trigonal Ca1 Cl6 K1 Ru1 [P-31c]
functional: r2SCAN+rVV10
formation energy: -1.78 eV per atom